Calculated properties

formula, symmetry, case, theory, remark, result
3C-carborundum, No. 216, "In at the C position, 1 × 10^20 defects per cm^3, each with charge +1 and 2 unpaired electrons, no phonon scattering by free carriers", r2SCAN + T-matrix and Boltzmann transport, "this method missed its lab check on dopants that give free carriers; the defect's scattering is probably a little low; leaves out scattering by the defect's spin or reorientation; rough, as its electronic state depends on the k-points", mean phonon relaxation rate due to defect scattering at 2 THz 5.3 ns⁻¹; mean phonon relaxation rate due to defect scattering at 3 THz 660 ns⁻¹; mean phonon relaxation rate due to defect scattering at 4 THz 170 ns⁻¹; mean phonon relaxation rate due to defect scattering at 6 THz 270 ns⁻¹; mean phonon relaxation rate due to defect scattering at 8 THz 220 ns⁻¹; mean phonon relaxation rate due to defect scattering at 12 THz 160 ns⁻¹
zircon-type hafnium(IV) silicate, -, "Hf vacancy complexed with H in an interstitial position, in the q = -1 charge state", r2SCAN meta-GGA, -, Bader effective charge of an individual O atom at a distance of 1.5 Å from the defect center -1.49 e; Bader effective charge of an individual O atom at a distance of 2.1 Å from the defect center -1.47 e; Bader effective charge of an individual O atom at a distance of 2.2 Å from the defect center -1.47 e; Bader charge of one O atom 2.4 Å from the defect center (lower value of the 2 types at that distance) -1.45 e; Bader charge of one O atom 2.4 Å from the defect center (higher value of the 2 types at that distance) -0.79 e; Bader effective charge of an individual O atom at a distance of 2.5 Å from the defect center -1.46 e
Si/Ti-terminated TiSi(210) with one Si atom 0.7 Å below the surface replaced by Ni, -, b < c < a setting, rev-vdW-DF2, -, Ni height above the topmost atoms of the clean surface -0.89 Å; Δr(Ni) relative to the lattice site 0.23 Å; closest nickel–silicon contact distance 2.34 Å; closest nickel–titanium contact distance 2.44 Å; AIM atomic charge q_Ni -1.18 e; maximum atomic displacement d_max in the host 0.12 Å
"fluorinated rutile TiO2(110), with 5.2 terminal F and 5.2 bridging F per nm²", -, "etch step *TiF + HCl(g) → *TiF-Cl + H (on 1 O) (HCl splitting its H-Cl bond), 1.15 nm² cell", r2SCAN+rVV10, "sensitive to the slab's thickness; the surface is metastable, as it has a lower form", d(Ti–Cl) of the new bond in the product 2.30 Å
reaction ZrCp2Cl2* + AlH2* → ZrCp2Cl* + AlH2Cl* on Al-terminated D023-ZrAl3(110), -, -, optB88-vdW//rev-vdW-DF2, "the same calculation in rev-vdW-DF2 missed its lab check; the path may rise further; only an estimate, as no saddle converged", "E_TS − E_IS, with the reactants adsorbed separately as the initial state 0.18 eV"
Sn_i in amorphous Ni₅₀Ta₅₀, -, "relaxed from the largest voids, site-averaged", r2SCAN meta-GGA, not checked against measurements; a learned potential made the glass, formation energy in the Sn-rich limit (bulk Sn reference) 0.76 eV
m-zirconium oxide, -, "Ga at the Zr position complexed with the O vacancy, charge +2, spin 1/2, on the O site with 3 Zr at a mean 2.09 Å, about C1 symmetry, nucleus: Zr with 7 O at 2.03 to 2.68 Å, 2.68 Å from the atom with the most spin", DD-PBE0 on HSE06 geometries, the isotropic part lacks core polarization, "b(⁹¹Zr) (axial hf coupling, A∥ = a + 2b) 0.18 MHz"
amorphous InGaZnO4, -, "reaction In-O + H2 → In-H + H-O of one molecule with one In-O bond, at one 2.09 Å bond picked for a low transition state, with the attacked In bonded to 5 O, and the leaving O to 1 Zn and 2 In at angles of 93° and 132° to the bond", r2SCAN on r2SCAN+rVV10 geometries, "barely checked against measurements; a learned potential made the glass; other bonds change too; probably about 0.2 eV too low, to judge by coupled cluster on molecules; the search is unsure in glasses with a metal; reducing the cations instead may be far more favourable", transition-state energy above the molecule's lowest state beside the bond 0.20 eV